Task: estimate the r2SCAN result for cubic GeLiPtRh (#216).
Answer: formation enthalpy -0.64 eV atom⁻¹

Q: What does r2SCAN give for tetragonal Lu$_{4}$Se$_{5}$ (#87)?
A: The volume per atom is 24.2 Å3/atom.

Q: What does r2SCAN+D4 give for trigonal ordered MoBTe$_{0.5}$Se$_{2.5}$ (#156) (remark: or more)?
A: The electron effective mass in the heaviest direction is 50 m_e.

Q: What does r2SCAN give for Bi4CdTe7 (P-3m1)?
A: The clamped-ion dielectric permittivity ε(∞) is 22.12.

Task: estimate the Boltzmann equation in PET-MAD, on a structure that the potential relaxed and DFT didn't result for Cs2Pt3Te4 (Fddd) (temperature: 300).
Answer: ratio of coherences' conductivity κ$_{C}$ to total lattice thermal conductivity at 300 K (Boltzmann equation, machine-learned force field) 13 %, τ$_{4ph}$⁻¹/τ$_{tot}$⁻¹ for heat-carrying phonons at T = 300 K (machine-learned potential, Boltzmann equation) 18 % and MFP below which phonons contribute 50% of κ$_{lat}$ at 300 K (ML potential, BTE) 10.4 nm

Q: What does r2SCAN+rVV10 give for monoclinic BRbSe$_{3}$Tl$_{2}$ (#14)?
A: The volume per atom is 28.6 Å3/atom.

Q: What does phonons alone in PBEsol, at 300 K give for cubic KPPt (#198)?
A: The electron mean free path at 300 K is 10.8 nm.

Q: What does a calculation of effective masses (r2SCAN on HSE06's structure, without spin-orbit coupling) give for tetragonal AgKSe (#129)?
A: The m$_{h}$* along the lightest direction is 0.64 m_e, the highest hole effective mass in any crystal direction is 44.05 m_e, the VB1–VB2 splitting at the VBM is 0.00 eV, the minimum interband spacing to the next-higher band over near-edge electron states is 2.05 eV, the minimum splitting between the top two valence bands near the VBM is 0.00 eV and the average effective mass of the heavier carrier (r2SCAN) is 0.95 m_e.